r2SCAN+U+rVV10 run on Cu(BF₄)F (space group C2/m, monoclinic) finished: lowest optical vibration = 33 cm⁻¹
r2SCAN+rVV10 run on Bi₂Ge₃Te₆ (space group R3̄m, rhombohedral) finished: lowest optical vibration = -72 cm⁻¹, highest vibration at Γ, with the longitudinal shift = 160 cm⁻¹
r2SCAN+U run on FeSO4 (space group Pnma) finished: lowest optical vibration = 67 cm⁻¹
r2SCAN+U run on Na₃CaFe₂(PO₄)₃ (space group R3̄c, rhombohedral) finished: lowest optical vibration = 80 cm⁻¹
r2SCAN+U run on V₂WO₆ (space group P4₂/mnm, tetragonal) finished: lowest optical vibration = 50 cm⁻¹
r2SCAN+U+rVV10 run on cubic HfV₂O₇ (space group Pa3̄, cubic) finished: lowest optical vibration = 43 cm⁻¹, highest vibration at Γ, with the longitudinal shift = 1061 cm⁻¹, width of negative permittivity between 770 and 1250 cm⁻¹ = 216 cm⁻¹
r2SCAN+U run on Be₁₉CrO₂₀ (space group P4₂/mmc, tetragonal) finished: lowest optical vibration = 32 cm⁻¹
r2SCAN+U+rVV10 run on CuAlF5 (space group C2/c) finished: lowest optical vibration = 44 cm⁻¹
r2SCAN run on WO₃ (space group I23, cubic) finished: lowest optical vibration = 59 cm⁻¹, width of negative permittivity between 770 and 1250 cm⁻¹ = 200 cm⁻¹
r2SCAN run on Sr₄Ga₁₀Ge₁₃ (space group I4̄3m, cubic) finished: lowest optical vibration = 45 cm⁻¹, highest vibration at Γ, without the longitudinal shift = 255 cm⁻¹, frequency of Sr in step with its own copies = 67 cm⁻¹
r2SCAN+U run on Ra₂BaNiO₄ (space group P4/nmm, tetragonal) finished: lowest optical vibration = 30 cm⁻¹
r2SCAN+rVV10 run on CaPb3Te4 (space group Pm-3m) finished: lowest optical vibration = 27 cm⁻¹, highest vibration at Γ, with the longitudinal shift = 159 cm⁻¹
r2SCAN run on Ba₂InUS₆ (space group P2₁/c, monoclinic) finished: lowest optical vibration = 50 cm⁻¹
r2SCAN+rVV10 run on CaCu₂SnGeTe₄ (space group P1, triclinic) finished: lowest optical vibration = 29 cm⁻¹, highest vibration at Γ, with the longitudinal shift = 197 cm⁻¹
r2SCAN+U run on Be₁₈Al₃CrO₂₄ (space group P3̄1m, trigonal) finished: lowest optical vibration = 113 cm⁻¹
r2SCAN+U run on SrMn(CO3)2 (space group P-1) finished: lowest optical vibration = 65 cm⁻¹